Simulation summary

Formula	Case	Method	Remark	Result
amorphous In-Ga-Zn oxide (In:Ga:Zn = 3:2:1)	12 non-hydroxyl O atoms (those within 4 Å of the defect) at interstitial H (charge +1; as a hydroxyl; nearest metals Zn at 2.3 Å, In at 2.4 Å, In at 2.6 Å, In at 2.7 Å and In at 3.5 Å)	r2SCAN meta-GGA	not checked against measurements; a learned potential made the glass; without the cell's charged background, about 0.2 eV higher per unit of positive charge	mean initial-state O 1s core-level shift (CLS) in binding energy vs. the same atoms without the defect 0.15 eV
amorphous In-Ga oxide (In:Ga = 1:2)	17 O atoms (those within 4 Å of the defect) at an O vacancy holding one H (charge -1; as H on metal; the missing O was bonded to 2 In and 1 Ga; nearest metals In at 1.9 Å, In at 1.9 Å, Ga at 1.9 Å, In at 3.3 Å and Ga at 3.5 Å)	r2SCAN meta-GGA	not checked against measurements; a learned potential made the glass; metals trap two of the electrons, and in HSE06 such forms are almost never as stable as charge +1; without the cell's charged background, about 0.2 eV higher per unit of positive charge	mean initial-state O 1s core-level shift (CLS) in binding energy vs. the same atoms without the defect -0.11 eV
amorphous oxide of In and Ga in the atomic ratio 2:1	12 O atoms (those within 4 Å of the defect) at an O vacancy (charge 0; the missing O was bonded to 2 In and 1 Ga; nearest metals In at 1.9 Å, In at 2.1 Å, Ga at 2.2 Å, In at 3.6 Å and In at 3.6 Å)	r2SCAN meta-GGA	not checked against measurements; a learned potential made the glass; it may ionize in a larger cell	mean initial-state O 1s core-level shift (CLS) in binding energy vs. the same atoms without the defect 0.12 eV
amorphous Ga-Zn oxide (Ga:Zn = 2:1)	96 O atoms, defect-free, quenched sample 6	r2SCAN meta-GGA	not checked against measurements; a learned potential made the glass	mean initial-state O 1s core-level shift (CLS) of the 45 sites with 2 Ga and 1 Zn nearest neighbours, relative to the mean binding energy of all O sites -0.09 eV; mean initial-state O 1s core-level shift (CLS) of the 6 sites with 2 Ga and 2 Zn nearest neighbours, relative to the mean binding energy of all O sites 0.23 eV; average initial-state O 1s binding energy shift of the 24 atoms coordinated by 3 Ga, relative to the average over all O atoms 0.24 eV; mean initial-state O 1s core-level shift (CLS) of the 3 sites with 3 Ga and 1 Zn nearest neighbours, relative to the mean binding energy of all O sites 0.30 eV; mean initial-state O 1s core-level shift (CLS) of the 10 sites with 1 Ga and 2 Zn nearest neighbours, relative to the mean binding energy of all O sites -0.34 eV; mean initial-state O 1s core-level shift (CLS) of the 5 sites with 1 Ga and 3 Zn nearest neighbours, relative to the mean binding energy of all O sites 0.16 eV
amorphous oxide of In and Zn in the atomic ratio 2:1	12 O atoms (those within 4 Å of the defect) at an O vacancy (charge +2; the missing O was bonded to 2 In and 1 Zn; nearest metals In at 2.1 Å, Zn at 2.4 Å, In at 3.0 Å, Zn at 3.0 Å and In at 3.2 Å)	r2SCAN meta-GGA	not checked against measurements; a learned potential made the glass; includes a lasting rearrangement of the glass; without the cell's charged background, about 0.2 eV higher per unit of positive charge	mean initial-state O 1s core-level shift (CLS) in binding energy vs. the same atoms without the defect 0.01 eV
amorphous oxide of In and Ga in the atomic ratio 3:1	12 O atoms (those within 4 Å of the defect) at an O vacancy (charge 0; the missing O was bonded to 3 In; nearest metals In at 1.6 Å, In at 1.8 Å, In at 2.3 Å, Ga at 3.6 Å and In at 3.8 Å)	r2SCAN meta-GGA	not checked against measurements; a learned potential made the glass	mean initial-state O 1s core-level shift (CLS) in binding energy vs. the same atoms without the defect 0.04 eV